| formula | space group | case | theory | result |
|---|---|---|---|---|
| Y-Hf-Co-Ni compound YHfCoNi | Pmc2_1 | (010) surface plane, 15.4 Å slab | PET-MAD-S 1.6 (machine-learned potential) | surface energy 1.59 J/m² |
| yttrium indium nitride Y3In2N5 | R-3m | Pb_In, 1 in every 6 substituted | LDA | total spin moment per cell 0.951 μB; maximum spin magnetic moment on a single atom 0.227 μB |